When Na on the Ca site in In5ZnCa in P4/mmm, #123 (on 1 of 4 sublattice sites) is calculated with r2SCAN, the lattice parameter along the a axis is 4.838 angstrom, the cell length c is 7.432 angstrom, the average bond length at the dopant site (14 nearest neighbors) is 3.347 angstrom and the atomic volume change ΔΩ/Ω0 is -0.172 %. When Co on the Cu site in Cu2SrO3 in Cmmm, #65 (8.33% Co doping) is calculated with sX-LDA, the M_tot per cell is 14 μB and the highest spin magnetic moment among all atomic sites is 2.801 μB. When the (110) surface of YNpSb2 in P4/mmm (6.1 Å film) is calculated with r2SCAN, the E_vac − EF is 3.9 eV. We ran HSE06 on Ga2InLa4 in R-3m, #166 and found that its electronic density of states near the Fermi level (within about 0.4 eV) is 0.770 states/eV per atom. When Ga3B2NP4 (11-20) in R3m, #160 (6.9 Å thick layer) is calculated with HSE06, the ionization potential is 5.7 eV. We ran r2SCAN on V2Ta2C3 (001) in C2/m, #12 (10.0 Å thick layer) and found that its E_vac − EF is 3.8 eV. We ran LDA on Nb2HfC3 (10-10) in P-3m1, #164 (8.3 Å thick layer) and found that its E_vac − EF is 4.5 eV. We ran r2SCAN on Co on the Ni site (site 2 of 2) in Ni3TiSi8 in R-3m, #166 (on 1 of 12 sublattice sites) and found that its substitutional energy is -0.6 eV.